DFT results

In the lab, AlP (F-43m) shows a cohesive energy of 193 kcal/mol (four-coordinate structure). In the lab, AlP (zincblende, F-43m) shows a density of 2.42 g/cm³ (298 K). AlP (P2/m) was studied in r²SCAN, where its calculated density equals 2.33 g cm⁻³, its decomposition energy ΔE_d (compound minus competing phases) equals 40 meV/atom and its cohesion energy equals 4.19 eV/atom.
ordered Sr0.4Ca0.6F2 (R-3m, no. 166) was studied in HSE06, where its calculated bandgap energy equals 9.06 eV.
KNaPbPt2Ir4B7N7Te12 (P3, no. 143) was studied in HSE06 (remark: without spin-orbit coupling), where its calculated bandgap energy equals 0.38 eV.
K3BiO3 (I-43m) was studied in G0W0 from r2SCAN (with r2SCAN's spin-orbit coupling added), where its calculated G0W0+SOC direct band gap equals 4.93 eV and its calculated E_g,dir − E_g (G0W0+SOC) equals 0.03 eV.
Within r2SCAN+U, W2SiO6 (Pnma, no. 62) is found to have a mean atomic volume of 11.7 Å3/atom.
The (116) facet of BiTh2O2 (I4/mmm, no. 139) was studied in r²SCAN, where its specific surface energy equals 0.99 J m-2.
Within r2SCAN+U, KMo2(PO4)3 (C2, no. 5) is found to have a calculated bandgap energy of 1.49 eV.
Within r²SCAN, Ca5ZnO6 (C2/m, no. 12) is found to have a calculated density of 3.83 g cm⁻³, a decomposition energy ΔE_d (compound minus competing phases) of 58 meV/atom and a cohesion energy of 5.31 eV/atom.
Within HSE06, Ca6La5InGa18O6S36 (P1) is found to have a calculated bandgap energy of 2.54 eV.
Within r2SCAN+rVV10, LiNbSeS (Pnma, no. 62) is found to have a formation energy of -1.38 eV/atom.
Within r2SCAN+rVV10, Cs2PtTe2S (P1, no. 1) is found to have a mean atomic volume of 35.5 Å3/atom.
Within r2SCAN+D4, Mg2FeRu(P2O7)2 (P-1, no. 2) is found to have a net magnetization of 0.00 μB/atom.
La2Ni3PdSb4 (P4/nmm, no. 129) was studied in r²SCAN, where its calculated density equals 8.35 g cm⁻³, its decomposition energy ΔE_d (compound minus competing phases) equals 1 meV/atom, its cohesion energy equals 4.42 eV/atom and its D(E_F) equals 0.40 per eV per atom.
Cs2MnSe2 (Ibam, no. 72) was studied in a learned potential, on slabs that it relaxed and DFT didn't, where its Wulff-averaged surface energy from slabs optimized by a machine learning interatomic potential without DFT relaxation equals 0.14 J m-2, its relative area of the predominant {hkl} family on the equilibrium crystal shape (ECS), from MLIP-optimized slabs without DFT reoptimization equals 48 %, its flatness of the equilibrium crystal shape from slabs relaxed with a machine-learning potential rather than DFT equals 1.13, its elongation of the equilibrium crystal shape from slabs relaxed with a machine-learned potential rather than DFT equals 3.76 and its sphericity Ψ of the Wulff construction from slabs optimized with a machine-learned interatomic potential and not with DFT equals 0.74.
Within r2SCANh, Ca16La7AlSb8O48 (P1, no. 1) is found to have a formation energy of -2.83 eV/atom.
YNi3Al4O12 (Im-3) was studied in r²SCAN, where its formation energy equals -2.50 eV/atom.
Ca20PbHgSn6As6Se18 (P-31m, no. 162) was studied in PBEsol, where its ⟨γ⟩_Wulff equals 0.26 J m-2, its proportion of the equilibrium particle surface occupied by the dominant facet type equals 57 %, its flatness of the equilibrium crystal habit equals 3.34, its particle elongation (Gibbs–Wulff construction) equals 1, its sphericity Ψ of the equilibrium particle shape equals 0.67 and its formation energy E_f of 5 nm NPs equals -1.419 eV/atom.
Within r²SCAN, Ag2CuAsS4 (I-4) is found to have a formation energy of -0.19 eV/atom.
Within r2SCAN+rVV10, LiTiIO6 (R-3) is found to have a shear modulus μ of 21 GPa and a Young's modulus of elasticity of 55 GPa.
The (001) facet of Zr2Pt7Au (C2/m, no. 12) was studied in r²SCAN, where its work function φ equals 5.16 eV.
Within r²SCAN, CsNb3O6 (P-62m, no. 189) is found to have a net magnetization of 0.00 μB/atom.
Cu2(HCO3)(NO3)3 (P2_1, no. 4) was studied in r2SCAN+U+rVV10, where its mean atomic volume equals 11.8 Å3/atom.
Nb8Ga3N4 (P-6m2, no. 187) was studied in r²SCAN, where its incompressibility equals 202 GPa.
Within r2SCAN+rVV10, NbSbS2 (P-6m2, no. 187) is found to have a formation energy of -0.92 eV/atom.